{"formula": "AlN", "case": "complex formed by substitutional magnesium on the aluminum site and substitutional carbon on the nitrogen site, in its lowest form at each charge", "xc": "HSE06", "remark": "not checked against measurements", "lowest eigenvalue of the elastic dipole tensor in charge state -1, with the Fermi level at the VBM (positive for lattice expansion) [eV]": 0.7, "elastic dipole tensor, middle principal component, q = -1, EF at VBM, positive if the defect expands the lattice [eV]": 18.1, "maximum principal elastic dipole, charge -1, EF − E_VBM = 0 (positive for expansion) [eV]": 18.1}
{"formula": "wurtzite ZnO", "sg": "P63mc", "case": "Ag on Zn's site next to a vacancy of O, in its lowest form at each charge", "xc": "r2SCAN", "remark": "not checked against measurements", "lowest eigenvalue of the elastic dipole tensor in charge state +1, with the Fermi level at the VBM (positive for lattice expansion) [eV]": 6.7, "elastic dipole tensor, middle principal component, q = +1, EF at VBM, positive if the defect expands the lattice [eV]": 9.1, "maximum principal elastic dipole, charge +1, EF − E_VBM = 0 (positive for expansion) [eV]": 9.5}
{"formula": "monoclinic HfO2", "case": "complex formed by substitutional tantalum on the hafnium site and substitutional sulfur on the oxygen site, in its lowest form at each charge", "xc": "HSE06", "remark": "the supercell may bias an open shell's anisotropy; not checked against measurements", "lowest eigenvalue of the elastic dipole tensor in charge state -1, with the Fermi level at the VBM (positive for lattice expansion) [eV]": -2.4, "elastic dipole tensor, middle principal component, q = -1, EF at VBM, positive if the defect expands the lattice [eV]": 8.2, "maximum principal elastic dipole, charge -1, EF − E_VBM = 0 (positive for expansion) [eV]": 20.9}
{"formula": "c-BAs", "case": "complex formed by substitutional silicon on the boron site and substitutional silicon on the arsenic site, in its lowest form at each charge", "xc": "r2SCAN", "remark": "not checked against measurements", "algebraically smallest eigenvalue of Pij, the elastic dipole tensor, in the 0 charge state (positive if the crystal expands) [eV]": 9.8, "P2 (q = 0), elastic dipole tensor eigenvalue with P1 ≤ P2 ≤ P3 (positive for expansion) [eV]": 9.8, "highest principal component of the elastic dipole tensor, P_max (charge state 0, positive for expansion of the host) [eV]": 11.0}
{"formula": "tetragonal GeO2", "case": "substitutional cadmium on the germanium site, in its lowest form at each charge", "xc": "DD-r2SCAN", "remark": "not checked against measurements", "lowest eigenvalue of the elastic dipole tensor in charge state -2, with the Fermi level at the VBM (positive for lattice expansion) [eV]": 18.3, "elastic dipole tensor, middle principal component, q = -2, EF at VBM, positive if the defect expands the lattice [eV]": 32.7, "maximum principal elastic dipole, charge -2, EF − E_VBM = 0 (positive for expansion) [eV]": 32.7}
{"formula": "theta-Al2O3", "sg": "C2/m", "case": "F on O's site next to Hf on Al's site, in its lowest form at each charge", "xc": "HSE06", "remark": "not checked against measurements", "algebraically smallest eigenvalue of Pij, the elastic dipole tensor, in the 0 charge state (positive if the crystal expands) [eV]": 11.4, "P2 (q = 0), elastic dipole tensor eigenvalue with P1 ≤ P2 ≤ P3 (positive for expansion) [eV]": 14.7, "highest principal component of the elastic dipole tensor, P_max (charge state 0, positive for expansion of the host) [eV]": 24.4}
{"formula": "Si2N2O", "sg": "#36", "case": "complex formed by an oxygen vacancy and nitrogen on the oxygen site, in its lowest form at each charge", "xc": "DD-r2SCAN", "remark": "the supercell may bias an open shell's anisotropy; not checked against measurements", "algebraically smallest eigenvalue of Pij, the elastic dipole tensor, in the 0 charge state (positive if the crystal expands) [eV]": -14.3, "P2 (q = 0), elastic dipole tensor eigenvalue with P1 ≤ P2 ≤ P3 (positive for expansion) [eV]": -3.8, "highest principal component of the elastic dipole tensor, P_max (charge state 0, positive for expansion of the host) [eV]": -0.8}
{"formula": "diamond-cubic Ge", "sg": "Fd-3m", "case": "B on Ge's site next to Sb on Ge's site, in its lowest form at each charge", "xc": "HSE06", "algebraically smallest eigenvalue of Pij, the elastic dipole tensor, in the 0 charge state (positive if the crystal expands) [eV]": -5.7, "P2 (q = 0), elastic dipole tensor eigenvalue with P1 ≤ P2 ≤ P3 (positive for expansion) [eV]": -5.7, "highest principal component of the elastic dipole tensor, P_max (charge state 0, positive for expansion of the host) [eV]": -4.5}
{"formula": "m-ZrO2", "case": "complex formed by substitutional scandium on the zirconium site and substitutional niobium on the zirconium site, in its lowest form at each charge", "xc": "HSE06", "remark": "not checked against measurements", "algebraically smallest eigenvalue of Pij, the elastic dipole tensor, in the 0 charge state (positive if the crystal expands) [eV]": -8.0, "P2 (q = 0), elastic dipole tensor eigenvalue with P1 ≤ P2 ≤ P3 (positive for expansion) [eV]": -5.7, "highest principal component of the elastic dipole tensor, P_max (charge state 0, positive for expansion of the host) [eV]": -4.5}
{"formula": "BN", "sg": "#216", "case": "substitutional magnesium on the boron site, in its lowest form at each charge", "xc": "r2SCAN", "remark": "not checked against measurements", "lowest eigenvalue of the elastic dipole tensor in charge state +1, with the Fermi level at the VBM (positive for lattice expansion) [eV]": 22.8, "elastic dipole tensor, middle principal component, q = +1, EF at VBM, positive if the defect expands the lattice [eV]": 23.1, "maximum principal elastic dipole, charge +1, EF − E_VBM = 0 (positive for expansion) [eV]": 27.7}
{"formula": "zinc-blende ZnS", "sg": "F-43m", "case": "interstitial Pt, in the lowest form on its migration path", "xc": "PBEsol", "remark": "not checked against measurements", "algebraically smallest eigenvalue of Pij, the elastic dipole tensor, in the 0 charge state (positive if the crystal expands) [eV]": 8.4, "P2 (q = 0), elastic dipole tensor eigenvalue with P1 ≤ P2 ≤ P3 (positive for expansion) [eV]": 9.2, "highest principal component of the elastic dipole tensor, P_max (charge state 0, positive for expansion of the host) [eV]": 13.9}
{"formula": "GaAs", "case": "complex formed by substitutional tin on the gallium site and substitutional nitrogen on the arsenic site, in its lowest form at each charge", "xc": "HSE06", "lowest eigenvalue of the elastic dipole tensor in charge state -1, with the Fermi level at the VBM (positive for lattice expansion) [eV]": -10.2, "elastic dipole tensor, middle principal component, q = -1, EF at VBM, positive if the defect expands the lattice [eV]": -10.2, "maximum principal elastic dipole, charge -1, EF − E_VBM = 0 (positive for expansion) [eV]": 6.3}
{"formula": "rhombohedral LaAlO3", "sg": "#167", "case": "complex formed by an interstitial hydrogen atom and substitutional strontium on the lanthanum site, in its lowest form at each charge", "xc": "HSE06", "remark": "rough, as the host's stress is far from linear; the supercell may bias an open shell's anisotropy; depends on the cell's size; not checked against measurements", "lowest eigenvalue of the elastic dipole tensor in charge state +1, with the Fermi level at the VBM (positive for lattice expansion) [eV]": 0.2, "elastic dipole tensor, middle principal component, q = +1, EF at VBM, positive if the defect expands the lattice [eV]": 5.7, "maximum principal elastic dipole, charge +1, EF − E_VBM = 0 (positive for expansion) [eV]": 10.8}
{"formula": "zinc-blende Si0.5Ge0.5", "sg": "#216", "case": "complex formed by a silicon vacancy and substitutional tin on the germanium site, an ordered alloy, in its lowest form at each charge", "xc": "r2SCAN", "remark": "not checked against measurements", "lowest eigenvalue of the elastic dipole tensor in charge state -1, with the Fermi level at the VBM (positive for lattice expansion) [eV]": -18.8, "elastic dipole tensor, middle principal component, q = -1, EF at VBM, positive if the defect expands the lattice [eV]": -1.9, "maximum principal elastic dipole, charge -1, EF − E_VBM = 0 (positive for expansion) [eV]": 2.6}
{"formula": "alpha-quartz SiO2", "sg": "P3221", "case": "Hf on Si's site next to P on Si's site, in its lowest form at each charge", "xc": "DD-r2SCAN", "remark": "not checked against measurements", "lowest eigenvalue of the elastic dipole tensor in charge state +1, with the Fermi level at the VBM (positive for lattice expansion) [eV]": -4.0, "elastic dipole tensor, middle principal component, q = +1, EF at VBM, positive if the defect expands the lattice [eV]": 3.3, "maximum principal elastic dipole, charge +1, EF − E_VBM = 0 (positive for expansion) [eV]": 9.3}
{"formula": "rutile SnO2", "case": "interstitial hafnium atom, in the lowest form on its migration path", "xc": "PBEsol", "remark": "not checked against measurements", "lowest eigenvalue of the elastic dipole tensor in charge state +4, with the Fermi level at the VBM (positive for lattice expansion) [eV]": 13.2, "elastic dipole tensor, middle principal component, q = +4, EF at VBM, positive if the defect expands the lattice [eV]": 16.7, "maximum principal elastic dipole, charge +4, EF − E_VBM = 0 (positive for expansion) [eV]": 26.2}